Calculated properties

* Ag2Zn [#139]: r2SCAN meta-GGA reflectance (450 nm) 59 %, reflectance (550 nm) 89 %, reflectance (633 nm) 94 %, reflectance (650 nm) 95 %
* K3Ga2Sb2 [#71]: r2SCAN+rVV10 reflectance (450 nm) 30 %, reflectance (550 nm) 29 %, reflectance (633 nm) 30 %, reflectance (650 nm) 30 %
* Ba3Pd6In5 [Immm]: r2SCAN meta-GGA reflectance (450 nm) 50 %, reflectance (550 nm) 52 %, reflectance (633 nm) 55 %, reflectance (650 nm) 57 %
* IrCu3 [#166]: r2SCAN meta-GGA reflectance (450 nm) 60 %, reflectance (550 nm) 66 %, reflectance (633 nm) 69 %, reflectance (650 nm) 68 %
* Sc3Mg3Pd2Pt [#189]: r2SCAN meta-GGA reflectance (450 nm) 45 %, reflectance (550 nm) 55 %, reflectance (633 nm) 62 %, reflectance (650 nm) 62 %
* Ba3Ga2Sn2 [#71]: r2SCAN meta-GGA reflectance (450 nm) 45 %, reflectance (550 nm) 48 %, reflectance (633 nm) 42 %, reflectance (650 nm) 43 %
* Mg4TiZn5 [#123]: r2SCAN meta-GGA reflectance (450 nm) 71 %, reflectance (550 nm) 76 %, reflectance (633 nm) 72 %, reflectance (650 nm) 72 %
* CaNiAl5 [P4/mmm]: r2SCAN meta-GGA reflectance (450 nm) 55 %, reflectance (550 nm) 62 %, reflectance (633 nm) 58 %, reflectance (650 nm) 58 %